compound; space group; method; near-Fermi-level density of states (DOS, window half-width ≈ 0.2 eV) [states/eV per atom]; spin polarization near EF [%]; maximum local spin moment [μB]
Sr₂FeNbO₆; P4/mmm; DFT (PBEsol); 0.268; -35.70; 2.993